Crystal & Symmetry & Case & Method & Typical nearest-neighbour Mo–Mo separation [Å] & Typical nearest-neighbor distance from Mo to W [Å] & Typical nearest-neighbour W–W separation [Å] \\
\hline
W & Im-3m, no. 229 & randomly distributed Mo_W substitutional defects, 12.0 per 100 lattice sites & DFT-PBEsol & 2.93 & 2.71 & 2.72 \\